DFT results

Formula  Symmetry  System  Functional  Result  measured
trigonal mercury telluride  P3₂21  -  DFT (r2SCAN)  a-axis length 4.675 angstrom; unit-cell parameter c 10.39 angstrom; mass density 8.316 g/cm³; avg. NN distance rNN 2.716 angstrom; distance from mercury to the closest atom in its first coordination shell 2.716 angstrom; distance from mercury to the furthest atom in its first coordination sphere 2.716 angstrom  HgTe (zincblende, F-43m): density 8.2 g/cm³
rhombohedral AlGa₃O₆  R3  -2% biaxial strain parallel to (0001)  DFT-PBE  a-axis length 4.896 angstrom; unit-cell parameter c 13.67 angstrom; mass density 5.831 g/cm³; avg. NN distance rNN 1.904 angstrom; distance from aluminum to the closest atom in its first coordination shell 1.876 angstrom; distance from aluminum to the furthest atom in its first coordination sphere 1.970 angstrom  -
cubic Li₂CdSb  Fm3̄m  -  DFT-PBEsol  a-axis length 6.699 angstrom; mass density 5.480 g/cm³; avg. NN distance rNN 2.901 angstrom  -
orthorhombic W₂MoS₆O₃  Cmmm  at 3 GPa  DFT-PBEsol  a-axis length 9.001 angstrom; cell parameter along the b axis 15.60 angstrom; unit-cell parameter c 3.748 angstrom; mass density 4.444 g/cm³; avg. NN distance rNN 2.098 angstrom; distance from oxygen to the closest atom in its first coordination shell 1.874 angstrom  -